First-principles data

r²SCAN+rVV10 run on amorphous SiO2 with 4.1 Si-CH3 per nm², C atom (in a molecule with no bond to the surface; bonded to 2 H, C and P) of intact adsorbed BuPO3H2, coverage 0.69 per nm² (remark: one small patch, and a learned potential made the glass) finished: C-H bond distance = 1.09 Å, bonded C–C distance = 1.53 Å, C-P bond distance = 1.79 Å, z − z(top heavy atom of the adsorbate-free surface) = 0.9 Å
r²SCAN+rVV10 run on clean RuAl(110) slab, C atom (bonded to 3 H and Si; one of 2 alike) of intact adsorbed SiMe2Cl2, adsorbed at a surface density of 1.00 × 10¹⁴ per cm² (remark: at best metastable, as a reacted form is lower) finished: C-H bond distance = 1.09 Å, C-Si bond distance = 1.84 Å, z − z(top heavy atom of the adsorbate-free surface) = 3.7 Å
r²SCAN+rVV10 run on hydroxylated α-Al2O3 (0001) facet with bridge-bonded OH at a surface concentration of 15.3/nm², C atom (in C3H8AlO2; bonded to H, O and 2 C) of the adsorbed product of the step O-AlMe(OiPr)* + H2O → O-Al(OH)(OiPr)* + CH4 (earlier: AlMe2(OiPr) monomer binds at O-H and loses Me as CH4), adsorbed at a surface density of 0.73 × 10¹⁴ per cm² (remark: the product may have lower forms) finished: C-H bond distance = 1.11 Å, C-O bond distance = 1.40 Å, min. C-C bond distance = 1.52 Å, longest C-C bond distance = 1.53 Å, z − z(top heavy atom of the adsorbate-free surface) = 3.4 Å
r²SCAN+rVV10 run on bare NiSi(010), in the setting Pnma, whose b is the shortest axis, C atom (bonded to 3 H and Si; one of 3 alike) of intact adsorbed SiMe3Cl, coverage 0.89 per nm² (remark: the thin slab distorts; the surface is metastable, as it has a lower form; at best metastable, as a reacted form is lower) finished: C-H bond distance = 1.09 Å, C-Si bond distance = 1.86 Å, z − z(top heavy atom of the adsorbate-free surface) = 3.2 Å
r²SCAN+rVV10 run on pristine Rh(111), C atom (bonded to 2 H and O, and to Rh of the surface) of intact adsorbed HCHO, adsorbed at a surface density of 1.01 × 10¹⁴ per cm² finished: C-H bond distance = 1.10 Å, C-O bond distance = 1.38 Å, adsorbate–surface C–Rh bond length = 2.06 Å, z − z(top heavy atom of the adsorbate-free surface) = 2.0 Å
r²SCAN+rVV10 run on pristine Ru(0001), C atom (bonded to H, N and 2 C; C-N 1.48 Å, C-C 1.52 to 1.53 Å) of intact adsorbed SiH3(NiPr2), adsorbed at a surface density of 0.99 × 10¹⁴ per cm² (remark: at best metastable, as a reacted form is lower) finished: C-H bond distance = 1.12 Å, z − z(top heavy atom of the adsorbate-free surface) = 3.4 Å
r²SCAN+rVV10 run on bare Si(100), with buckled dimers (p(2×2)), C atom (bonded to 3 H and C; one of 4 alike) of intact adsorbed SiH3(NiPr2), coverage 0.85 per nm² (remark: at best metastable, as a reacted form is lower) finished: C-H bond distance = 1.09 Å, bonded C–C distance = 1.53 Å, z − z(top heavy atom of the adsorbate-free surface) = 2.7 Å
r²SCAN+rVV10 run on bare Cu(111), C atom (in C2H5Zn; bonded to 2 H, C and Zn) of reacted ZnEt2 (split into C2H5Zn (on Cu) and C2H5 (on Cu)), coverage 0.67 per nm² (remark: other products may be lower) finished: C-H bond distance = 1.09 Å, bonded C–C distance = 1.53 Å, C-Zn bond distance = 1.96 Å, z − z(top heavy atom of the adsorbate-free surface) = 3.9 Å
r²SCAN+rVV10 run on HfO2(-111) (monoclinic, hydroxylated, 2.3 terminal OH nm⁻² + 2.3 bridging OH nm⁻²), C atom (bonded to H, 2 C and Mg; one of 5 alike) of intact adsorbed MgCp2, adsorbed at a surface density of 0.76 × 10¹⁴ per cm² (remark: partly dissociated, with a bond stretched by over 18%) finished: C-H bond distance = 1.08 Å, min. C-C bond distance = 1.40 Å, longest C-C bond distance = 1.44 Å, C-Mg bond distance = 2.34 Å, z − z(top heavy atom of the adsorbate-free surface) = 2.0 Å
r²SCAN+rVV10 run on Ir(111) slab with a p(2×2) array of O adatoms in threefold fcc positions (¼ monolayer), C atom (in CH3Ga; bonded to 3 H and Ga) of reacted GaMe3 (split into CH3Ga (on Ir) and 2 × CH3 (on Ir)), adsorbed at a surface density of 0.98 × 10¹⁴ per cm² (remark: other products may be lower) finished: C-H bond distance = 1.09 Å, C-Ga bond distance = 1.93 Å, z − z(top heavy atom of the adsorbate-free surface) = 2.7 Å